Simulation summary

Ti(NMe2)4 adsorbed on a free monolayer of WSe2, not dissociated, surface concentration 0.66E14 cm-2 / r2SCAN+rVV10 / deformation energy of the surface: 0.00 eV / deformation energy of the adsorbate: 0.05 eV / interaction energy of the deformed adsorbate and surface: -0.72 eV / nonlocal dispersion term of the adsorption energy: -0.58 eV
gaseous WCl3, name: tungsten trichloride / ωB97M-V//ωB97X-D3(BJ) / W 5d share of the orbital emptied by vertical ionization: 73 % / Cl 3p share of the orbital emptied by vertical ionization: 24 % / root-mean-square radius of the orbital emptied by vertical ionization: 1.6 Å
C (space group Fd-3m), Mg on C's site, charge -1, spin 1/2, about C3v symmetry / r2SCAN on HSE06 geometries / net spin on all the C atoms: 0.94 electrons / net spin on all the Mg atoms: 0.06 electrons
Co (space group No. 225), interstitial B atom, ferromagnetic, most stable site, B next to 6 Co, B taken from α-rhombohedral B / PBEsol on rescaled RPBE geometries (remark: the same calculation in RPBE missed its lab check on heats of solution) / solution energy (without zero-point energy): 0.19 eV